Calculated properties

Si–O bond cleavage in the silicon cluster model Si(SiH3)3-OH by HF in aqueous solution (1 M etchant, 3 more waters treated explicitly, associative channel) was studied in PBE0-D3(BJ)/SMD//B3LYP-D4 (remark: this method missed its lab check; in ωB97M-V/SMD it lies below a neighboring minimum, so is no barrier from that side), where its free energy at 25 °C of the transition state TS2 for Si–O cleavage with 2-fold H transfer relative to the reactants at infinite separation equals 63.9 kJ mol⁻¹.

Within ωB97M-V/C-PCM//B3LYP-D4, aqueous-phase silicon–nitrogen bond hydrolysis assisted by H3PO4 in silicon nitride modeled as the Si(NH2)(OH)2-N(SiH3)2 cluster (1 M etchant, 3 more waters treated explicitly, associative channel) (remark: this method missed its lab check; in ωB97M-V/SMD it lies below a neighboring minimum, so is no barrier from that side) is found to have a TS2 free energy referenced to the free reactants (H-transfer step, T = 25 °C) of 5.9 kJ mol⁻¹.

Si(OSiH3)2(OH)–OSiH3 + H2O (aqueous Si–O cleavage, SiO2 cluster model) (associative pathway in pure water, 3 extra explicit H2O) was studied in LC-ωPBE-D3(BJ)/SMD//B3LYP-D4 (remark: this method missed its lab check; in ωB97M-V/SMD it lies below a neighboring minimum, so is no barrier from that side), where its TS2 free energy referenced to the free reactants (H-transfer step, T = 25 °C) equals 74.4 kJ mol⁻¹ and its Gibbs free energy of TS3 (H transfer) relative to the separated reactants at 25 °C equals 73.0 kJ mol⁻¹.

the aqueous cleavage of the Ge-Ge bond of Ge(GeH3)(OH)2-GeH3 (a cluster model of germanium) by HCl (3 further explicit waters, etchant at 1 mol/L, its parts already together, direct path with no adduct) was studied in LC-ωPBE-D3(BJ)/SMD//B3LYP-D4 (remark: this method missed its lab check; in ωB97M-V/SMD it lies below a neighboring minimum, so is no barrier from that side), where its Gibbs free energy of TS2 (2 H transfers) relative to the separated reactants at 25 °C equals 128.5 kJ mol⁻¹.

Within ωB97M-V/SMD//B3LYP-D4, Ga–O bond scission in Ga(OH)2(H2O)–OSn(OH)3 (cluster model of In-, Ga-, Zn- or Sn-based oxides like IGZO or ITO) by H3PO4 in water (3 additional explicit waters, etchant concentration 1 mol/L, via initial coordination of the entering group to the metal) (remark: this method missed its lab check; no saddle was found, so a constrained structure stands in for it; includes the metal's uptake of water; the metal may hold too few waters; forms with a further bridge, which can be much lower, were left out) is found to have a Gibbs energy at 25 °C of the second transition state, where the gallium–oxygen bond breaks, referenced to infinitely separated reactants of -50.0 kJ mol⁻¹.

the aqueous cleavage of the Si-O bond of Si(OH)3-OSi(OH)3 (a cluster model of SiO2) by water (helped by H3PO4) (3 further explicit waters, etchant at 1 mol/L, associative path) was studied in LC-ωPBE-D3(BJ)/SMD//B3LYP-D4 (remark: this method missed its lab check; in ωB97M-V/SMD it lies below a neighboring minimum, so is no barrier from that side), where its TS2 free energy referenced to the free reactants (H-transfer step, T = 25 °C) equals 74.3 kJ mol⁻¹.

the aqueous scission of the yttrium–oxygen bond in Y(OH)F(H2O)-OY(OH)2(H2O) (a molecular model for Y2O3) by HF in the presence of H3O⁺ (with 3 extra waters treated explicitly, 1 mol L⁻¹ preassembled etchant, metal first coordinates the incoming group) was studied in LC-ωPBE-D3(BJ)/SMD//B3LYP-D4 (remark: this method missed its lab check; in ωB97M-V/SMD it lies below a neighboring minimum, so is no barrier from that side; includes the metal's uptake of water; the metal may hold too few waters; forms with a further bridge, which can be much lower, were left out), where its Gibbs energy at 25 °C of the second transition state, where the yttrium–oxygen bond breaks, referenced to infinitely separated reactants equals -180.7 kJ mol⁻¹.

Within ωB97M-V/C-PCM//B3LYP-D4, the aqueous reaction between HF and Si(OH)3-C(SiH3)3 (a cluster analogue of SiC or SiCO) that breaks the Si–C linkage (1 M etchant, 3 more waters treated explicitly, associative channel) (remark: this method missed its lab check; no saddle was found, so a constrained structure stands in for it) is found to have a Gibbs energy of the second transition state relative to the separated reactants (Si-C breaks, 25 °C) of 118.8 kJ/mol.

the aqueous oxidation of the In-As bond of InCl2(H2O)-AsH2 (a cluster model of InAs) by H2O2 (3 further explicit waters, etchant at 1 mol/L, multistep oxidation) was studied in ωB97M-V/C-PCM//B3LYP-D4 (remark: this method missed its lab check; no saddle was found, so a constrained structure stands in for it; includes the metal's uptake of water; the metal may hold too few waters), where its Gibbs energy at 25 °C of the second transition state, where the indium–arsenic bond breaks, referenced to infinitely separated reactants equals -240.0 kJ mol⁻¹.

Within LC-ωPBE-D3(BJ)/SMD//B3LYP-D4, the cleavage of the Ga–P bond by aqueous OH⁻ in the Ga(OH)2(H2O)-PH2 cluster model of GaP (microsolvated by 3 additional H2O, c(etchant) = 1 mol/L, bond hydrolysis) (remark: this method missed its lab check; in ωB97M-V/SMD it lies below a neighboring minimum, so is no barrier from that side; includes the metal's uptake of water; the metal may hold too few waters) is found to have a TS2 free energy referenced to the free reactants (H-transfer step, T = 25 °C) of 21.3 kJ mol⁻¹.

Within LC-ωPBE-D3(BJ)/SMD//B3LYP-D4, Si–O bond cleavage in Si(OH)2F-OSi(OH)3 (SiO2 cluster model) by HF with HCl in aqueous solution (3 extra explicit H2O, [preassociated etchant] = 1 M, associative mechanism) (remark: this method missed its lab check; in ωB97M-V/SMD it lies below a neighboring minimum, so is no barrier from that side) is found to have a TS2 free energy referenced to the free reactants (H-transfer step, T = 25 °C) of 22.8 kJ mol⁻¹.

the aqueous cleavage of the Ge-O bond of Ge(OH)2F-OSiH3 (a cluster model of SiGe's oxide) by water (3 further explicit waters, in pure water, associative path) was studied in LC-ωPBE-D3(BJ)/SMD//B3LYP-D4 (remark: this method missed its lab check; in ωB97M-V/SMD it lies below a neighboring minimum, so is no barrier from that side), where its TS2 free energy referenced to the free reactants (H-transfer step, T = 25 °C) equals 6.9 kJ mol⁻¹ and its Gibbs free energy of TS3 (H transfer) relative to the separated reactants at 25 °C equals 14.4 kJ mol⁻¹.

Within ωB97M-V/SMD//B3LYP-D4, the aqueous cleavage of the Si-O bond of Si(OH)-O at a corner of the cage Si4O6, whose other corners bear H (a cluster model of SiO2) by HF (1 M etchant, 3 more waters treated explicitly, associative channel) (remark: this method missed its lab check; in ωB97M-V/SMD it lies below a neighboring minimum, so is no barrier from that side) is found to have a Gibbs energy of the Si–O cleavage/H-transfer transition state TS2 at 25 °C relative to the reactants at infinite separation of 22.9 kJ mol⁻¹.

the aqueous oxidation of the Ge-Ge bond of GeHF2-GeH3 (a cluster model of germanium) by HO2⁻ (3 further explicit waters, etchant at 1 mol/L, multistep oxidation) was studied in ωB97M-V/C-PCM//B3LYP-D4 (remark: this method missed its lab check; probably too high, as this functional overestimates saddles with a long O-O bond), where its Gibbs free energy of TS2 (Ge–O formation, Ge–Ge and O–O cleavage, H transfer) relative to the separated reactants at 25 °C equals 44.6 kJ mol⁻¹.

Mo-O bond breaking by F⁻(aq) in MoO3 modeled as a MoO2(OH)-OMoO2OH cluster (3 additional explicit waters, etchant concentration 1 mol/L, via initial coordination of the entering group to the metal) was studied in ωB97M-V/C-PCM//B3LYP-D4 (remark: this method missed its lab check; the vibrations don't confirm a saddle; includes the metal's uptake of water; the metal may hold too few waters; forms with a further bridge, which can be much lower, were left out), where its Gibbs energy at 25 °C of the second transition state, where the molybdenum–oxygen bond breaks, referenced to infinitely separated reactants equals -23.7 kJ mol⁻¹.

the cleavage of the Si–N bond of Si(OH)2-NH in cyclic Si(OH)2NH(SiH2NH)3, a cluster model for silicon nitride, by aqueous OH⁻ (1 M etchant, 3 more waters treated explicitly, associative channel) was studied in LC-ωPBE-D3(BJ)/SMD//B3LYP-D4 (remark: this method missed its lab check; in ωB97M-V/SMD it lies below a neighboring minimum, so is no barrier from that side), where its TS2 free energy referenced to the free reactants (H-transfer step, T = 25 °C) equals 55.5 kJ mol⁻¹ and its Gibbs free energy of the third transition state (Si–N cleavage with 2 H transfers) relative to the separated reactants at 25 °C equals 59.4 kJ mol⁻¹.

Within ωB97M-V/C-PCM//B3LYP-D4, aqueous Si-O hydrolysis of low-k OSG (cluster model Si(OSiH3)(CH3)2-OSiH3) (associative pathway in pure water, 3 extra explicit H2O) (remark: this method missed its lab check; in ωB97M-V/SMD it lies below a neighboring minimum, so is no barrier from that side) is found to have a TS2 free energy referenced to the free reactants (H-transfer step, T = 25 °C) of 122.4 kJ mol⁻¹ and a Gibbs free energy of the third transition state (Si–O cleavage with 2 H transfers) relative to the separated reactants at 25 °C of 136.7 kJ mol⁻¹.

the aqueous cleavage of the Si-O bond of Si(CH2NH2)(OH)2-OSiH3 (a cluster model of a low-k film or a silane's monolayer) by HF with H3O⁺ (3 further explicit waters, etchant at 1 mol/L, its parts already together, associative path) was studied in PBE0-D3(BJ)/SMD//B3LYP-D4 (remark: this method missed its lab check; in ωB97M-V/SMD it lies below a neighboring minimum, so is no barrier from that side), where its TS2 free energy referenced to the free reactants (H-transfer step, T = 25 °C) equals -57.5 kJ mol⁻¹.

the hydrolytic cleavage of the Si–O bond in aqueous SiF3-OH (associative pathway in pure water, 3 extra explicit H2O) was studied in DLPNO-CCSD(T)/CBS//B3LYP-D4 plus ωB97M-V/SMD solvation (remark: this method missed its lab check; in ωB97M-V/SMD it lies below a neighboring minimum, so is no barrier from that side), where its TS2 free energy referenced to the free reactants (H-transfer step, T = 25 °C) equals 14.6 kJ mol⁻¹.

the cleavage of the Si–Ge bond by aqueous OH⁻ in the SiH2(GeH3)-GeH3 cluster model of SiGe (1 M etchant, 3 more waters treated explicitly, associative channel) was studied in PBE0-D3(BJ)/SMD//B3LYP-D4 (remark: this method missed its lab check; no saddle was found, so a constrained structure stands in for it; in ωB97M-V/SMD it lies below a neighboring minimum, so is no barrier from that side), where its Gibbs energy at 25 °C of the second transition state, where the silicon–germanium bond breaks, referenced to infinitely separated reactants equals 40.8 kJ mol⁻¹.

Within LC-ωPBE-D3(BJ)/SMD//B3LYP-D4, the attack by the O atom of aqueous NH2OH on SiO2 (modeled by the Si(OH)3-OSiH3 cluster) with rupture of the Si–O bond (1 M etchant, 3 more waters treated explicitly, associative channel) (remark: this method missed its lab check; in ωB97M-V/SMD it lies below a neighboring minimum, so is no barrier from that side) is found to have a TS2 free energy referenced to the free reactants (H-transfer step, T = 25 °C) of 86.1 kJ mol⁻¹ and a relative Gibbs energy of TS3 (Si-O scission, 25 °C, separated reactants = 0) of 86.3 kJ mol⁻¹.

Within LC-ωPBE-D3(BJ)/SMD//B3LYP-D4, the aqueous cleavage of the Si-O bond of Si(OSi(OH)3)2(OH)-OSi(OH)3 (a cluster model of SiO2) by acid hydrolysis with H3O⁺ (1 M etchant, 3 more waters treated explicitly, associative channel) (remark: this method missed its lab check; in ωB97M-V/SMD it lies below a neighboring minimum, so is no barrier from that side; probably too high, as the hydronium must stay beside the bond) is found to have a TS2 free energy referenced to the free reactants (H-transfer step, T = 25 °C) of 90.3 kJ mol⁻¹.

Within r2SCAN-D4/SMD//B3LYP-D4, attack by H3PO4(aq) on the SiON model cluster Si(NHSiH3)(OSiH3)(OH)-OSiH3 with rupture of the Si–O bond (1 M etchant, 3 more waters treated explicitly, associative channel) (remark: this method missed its lab check; in ωB97M-V/SMD it lies below a neighboring minimum, so is no barrier from that side) is found to have a Gibbs free energy of TS2 (2 H transfers) relative to the separated reactants at 25 °C of 45.5 kJ mol⁻¹.

Within LC-ωPBE-D3(BJ)/SMD//B3LYP-D4, the aqueous-phase peracetic acid oxidation of the Ge-Si bond in a Ge(GeH3)(SiH3)(OH)-SiH3 cluster representing SiGe (extra explicit H2O: 3, etchant: 1 mol/L, reaction type: multistep oxidation) (remark: this method missed its lab check; in ωB97M-V/SMD it lies below a neighboring minimum, so is no barrier from that side) is found to have a TS2 free energy referenced to the free reactants (H-transfer step, T = 25 °C) of 71.8 kJ mol⁻¹.